Calculated properties

## Cd<sub>2</sub>LaSbO<sub>6</sub> in R3, no. 146
HSE results
calculated minimum direct energy gap: 3.51 eV
ρ: 6.87 g/cm3

## thallium monofluoride (TlF) in P4/nmm, no. 129
HSE results
calculated minimum direct energy gap: 3.85 eV